| compound | symmetry | system | experiment | functional | result |
|---|---|---|---|---|---|
| Pb₂CrOsO₆ | P4/mmm, #123 | - | - | r2SCAN linear response, Monte Carlo | Néel temperature by linear response 570 K |
| V₄C₂N | C2, #5 | - | - | r²SCAN | density 5.84 g/cm³; energy above competing phases 35 meV/atom; cohesive energy 6.35 eV/atom; states at Fermi level 0.50 per eV per atom |
| MnFeP₄ | P2₁2₁2, #18 | - | - | GGA-PBE | formation energy -0.51 eV per atom |
| WGe₂ | I4/mmm, #139 | - | density = 12.1 g/cm³ (MoSi2 type, X-ray density, Ge-rich limit of homogeneity range, X-ray powder diffraction) | r²SCAN | density 12.10 g/cm³; energy above competing phases 127 meV/atom; cohesive energy 5.12 eV/atom; states at Fermi level 0.19 per eV per atom |
| MgNi₃O₄ | Pm3̄m, #221 | - | - | r2SCAN+U | calculated least direct gap 3.99 eV |
| KRuO3 | Fd-3m | - | - | r²SCAN | largest atomic moment 1.37 μB; magnetisation 0.00 T; lead of parallel spins over the best other order -132 meV per magnetic atom |
| Li6SrON2 | R3m | - | - | r²SCAN | volume 10.2 Å³ per atom |
| PbBrF | Pnma, #62 | - | - | HSEsol | net magnetic moment 0.00 μB per atom |
| Mg₃PoS₂ | Cmc2₁, #36 | - | - | DD-RSH-CAM with spin-orbit coupling | calculated excess of the least direct gap over the band gap by DD-RSH-CAM 0.04 eV |
| AgRhP2Se6 | C2/c | - | - | r2SCAN+rVV10 | formation energy -0.28 eV per atom |
| Sm₂Mg₅Ni₂Cd | C2/m, #12 | - | - | PBEsol with Hubbard-I f levels | calculated gap in the Hubbard-I limit, where it is zero or a 4f level sets it 0.0 eV |
| Na₃Au(CO₃)₂ | C2/m, #12 | - | - | r²SCAN | density 3.90 g/cm³; cohesive energy 4.77 eV/atom |
| K₂ThO₃ | C2/m, #12 | - | - | GGA-PBE | net magnetic moment 0.00 μB per atom |
| L-Mg₂NF | - | - | density = 3.07 g/cm³ (tetragonal, X-ray density, powder X-ray diffraction) | r²SCAN | density 3.10 g/cm³; energy above competing phases 4 meV/atom; cohesive energy 4.29 eV/atom |
| NaMnNi₂P₂ | P3̄m1, #164 | - | - | r²SCAN | net magnetic moment 0.00 μB per atom |
| Na₄ICl₃ | P6₃/mmc, #194 | - | - | GGA-PBE | formation energy -1.65 eV per atom |
| Ba₂MgSb₂ | Ibam, #72 | - | - | r2SCAN+rVV10 | calculated band gap 0.91 eV |
| CsSr₂TcO₆ | R3, #146 | - | - | r²SCAN | density 5.29 g/cm³; energy above competing phases 76 meV/atom; cohesive energy 4.99 eV/atom |
| Lu₃O₃(BO₃) | C2/m, #12 | - | - | r2SCAN+rVV10 | volume 11.9 Å³ per atom |
| Tl2FeO5 | C2/c | - | - | r2SCAN+U | net magnetic moment 0.00 μB per atom |
| Th₃As₂ | Pnma, #62 | NSP calculation | - | r²SCAN | formation energy -1.10 eV per atom |
| CdSiN₂ | Pna2₁, #33 | - | - | r²SCAN | volume 11.8 Å³ per atom |
| La₂(CN₂)₃ | C2/m, #12 | - | La2(CN2)3 (phase not stated): formation enthalpy = -229 kcal/mol (298 K) | r²SCAN | formation energy -0.92 eV per atom |
| FeRhO₃ | R3̄, #148 | - | - | r2SCAN+U | largest atomic moment 3.88 μB; magnetisation 0.00 T; lead of parallel spins over the best other order -23 meV per magnetic atom |